Simulation summary

* an interstitial O2 molecule in amorphous In-Ga oxide (In:Ga = 1:2), mean over sites beside voids: HISS + transition-state theory with r2SCAN prefactors (remark: a learned potential made the glass; not checked against measurements; it may sooner change its charge at most sites; a lower hop is often missed; one hop doesn't show how mobile it is) log10 k for the minimum-barrier hop of O2 to a new site (k in s⁻¹), q = 0, at 100 °C -10.4, log10 k for the minimum-barrier hop of O2 to a new site (k in s⁻¹), q = 0, at 250 °C -3.9, log10 k for the minimum-barrier hop of O2 to a new site (k in s⁻¹), q = 0, at 400 °C -0.3
* baddeleyite (ZrO2), Hf_Zr–C_O complex, charge -1, spin 1/2, on the O site with 4 Zr at a mean 2.21 Å, about C1 symmetry, nucleus: O with 2 Zr at 2.05 to 2.06 Å and 1 Hf at 2.16 Å, 2.95 Å from the atom with the most spin: PBEsol on HSE06 geometries (remark: this charge is never the stable one) ¹⁷O A_iso -5.41 MHz, anisotropic ¹⁷O hyperfine coupling constant b (A∥ = a + 2b) -3.73 MHz, eQV_zz/h at the ¹⁷O nucleus -0.52 MHz, integrated spin magnetization in the atom's Voronoi volume 0.025 electrons
* Al-substituted polar orthorhombic HfO2 with Al on 12.5% of cation sites and 3.12% of the O sites vacant to compensate it, (111) film at 0% biaxial strain, one quasi-random Hf28Al4O62 cell, uniform polarization reversal with the polar and spacer layers swapping roles: r2SCAN+rVV10 (remark: a more distorted form of the stress-free polar phase is lower) mean anion displacement relative to the cations 0.354 Å, effective charge per anion over the polarization reversal path -1.95 e
* β-Ga2O3, v_O–Ca_Ga complex, charge -1, on the O site with 3 Ga at 1.84 to 1.94 Å and the Ga site with 6 O at 1.94 to 2.07 Å, atom: Ca with 5 O at 2.20 to 2.29 Å, part of the defect: PBEsol ΔSCF on r2SCAN geometries (remark: such values missed their lab check, which had only other elements) Ca 2p core-level binding energy shift relative to substitutional Ca on the Ga site in charge state -1 0.55 eV
* alpha-Al2O3, Ga_Al–C_Al complex, charge 0, spin 1/2, about C1 symmetry, nucleus: Al with 6 O at 1.75 to 2.17 Å, 3.15 Å from the atom with the most spin, mean of 2 alike: r2SCAN on HSE06 geometries (remark: this charge is never the stable one) integrated spin magnetization in the atom's Voronoi volume 0.007 electrons
* bixbyite In2O3, N_O, net spin 1 μB at charge 0 and 0 μB at charge -1: DD-r2SCAN (0/−) charge transition level above the VBM 2.54 eV, (0/−) charge transition level below the CBM 0.98 eV
* gas-phase oxidative-addition pathway from RhCl(CO)2 + SiHCl3 to RhH(SiCl3)Cl(CO)2: PBE0-D3(BJ)//ωB97X-D3(BJ) (remark: the same calculation in ωB97M-V missed its lab check on transition metals' reaction enthalpies) enthalpy of reaction at 298 K -90.2 kJ/mol
* reaction Hf(CH3)Cp2* → HfCp2* + CH3* on Hf/N-terminated HfN(100): harmonic transition-state theory on optB88-vdW//rev-vdW-DF2 (remark: the same calculation in rev-vdW-DF2 missed its lab check on barriers; the saddle has no imaginary mode on a rigid slab) log10 k_fwd (s⁻¹) at 200 °C 8.8, log10 k_fwd (s⁻¹) at 300 °C 9.5, log10 k_fwd (s⁻¹) at 400 °C 10.0, common logarithm of the rate constant of the back reaction in s⁻¹ per site, at 300 °C and unit coverages 5.5
* AlH2(CH2CHCH2)(ads) on NiAl(100) with Al termination: r2SCAN+rVV10//rev-vdW-DF2 (remark: the same calculation in rev-vdW-DF2 missed its lab check; some starts fell apart, so it may be short-lived) adsorption energy E_ads (negative = bound) -3.58 eV, formation energy referenced to solid Al and gas-phase CH4 and H2 0.93 eV
* extra O atom at an interstitial site near the amorphous Al2O3/amorphous InGa3Zn2O8 interface, 5.8 Å into the amorphous InGa3Zn2O8 from interface 1, bonded to 1 O at charge +2, bonded to 1 Ga + 2 In + 1 Zn at charge -2: r2SCAN (remark: one site in one model; a metastable level in HSE06; the glass itself may hold the carrier; the defect moves or rebonds away from this site; its depth differs with its charge; the same calculation in HSE06 missed its lab check) thermodynamic charge-state transition energy (0/-1) measured from the valence band top of amorphous InGa3Zn2O8 0.92 eV, thermodynamic charge-state transition energy (-1/-2) measured from the valence band top of amorphous InGa3Zn2O8 0.31 eV
* Ge-Si bond-breaking step in wet etching of SiGe (modeled by the GeH2(SiH3)-SiH3 cluster) by liquid water, 1 further explicit water, in pure water, direct path with no adduct: LC-ωPBE-D3(BJ)/SMD//B3LYP-D4 (remark: this method missed its lab check) Gibbs free energy of the reactant complex relative to the separated reactants at 25 °C 17.0 kJ/mol, Gibbs energy at 25 °C of the activated complex (forming Ge···O, breaking Ge···Si, transfer of H) minus that of the isolated reactants 222.7 kJ/mol, ΔG(separated reactants → product complex) at 25 °C 33.8 kJ/mol
* F_i in a-In-Ga-Zn-O (In:Ga:Zn = 3:1:1), mean over 5 sites with 3 In around the defect's anion: HSE06 (remark: a learned potential made the glass; not checked against measurements; a lower hop is often missed; one hop doesn't show how mobile it is) lowest F hopping barrier, q = -1 0.84 eV
* trigonal Ta2C [#164], Fe diffusion by exchange with a vacancy, on Ta's site, paired with a vacancy of Ta, rich limits set by the pure elements or spontaneous vacancies, ignoring other compounds: r2SCAN (remark: this method missed its lab check; diffusion in real samples may be far faster) Ta-rich activation energy for diffusion via equilibrium vacancies 8.09 eV, C-rich activation energy for diffusion via equilibrium vacancies 7.00 eV
* amorphous SiO2 with 4.1 OH per nm², band of the Si-O stretch of O bonded to Hf and Si (mixed with the C-C stretch of CH3 bonded to C; the higher in wavenumber of 2 such; one mode per cell) at the reacting site before the step (O)2Hf(NEtMe)2* + H2O → (O)2Hf(NEtMe)(OH)* + HNEtMe (earlier: Hf(NEtMe)4 binds at O-H and loses NEtMe as HNEtMe, then the grafted group loses NEtMe as HNEtMe to another O-H), 1.5 nm² cell: PBEsol (remark: not checked against measurements; one small patch, and a learned potential made the glass; rough, from few k-points) IR intensity per cell summed over both in-plane directions 96 km/mol
* ZnTe, v_Te, net spin 1 μB at charge +1 and 0 μB at charge 0: r2SCAN (remark: one charge is never the lowest (negative U); one vibration describes it poorly; from an extrapolated curve; such barriers missed their lab check, and real ones can be far lower) electron capture barrier from Marcus theory (initial charge state +1) 0.07 eV, classical thermal barrier for hole capture from the 1D configuration-coordinate model, starting charge state 0 0.14 eV, activation barrier for capture of a hole at charge 0, Marcus model 0.12 eV
* amorphous phase of In-Ga-Zn-O with 3:2:1 cation stoichiometry, O atom (bonded to 3 In and 1 Ga; 2.78 Å from the defect) at interstitial H (charge -1; as H on metal; nearest metals In at 1.9 Å, In at 2.2 Å, In at 2.7 Å, In at 2.8 Å and Ga at 2.9 Å): r2SCAN (remark: such values missed their lab check; a learned potential made the glass; usually not the lowest form at this charge) C_Q (e²qQ/h) of ¹⁷O -3.11 MHz, EFG asymmetry parameter η 0.56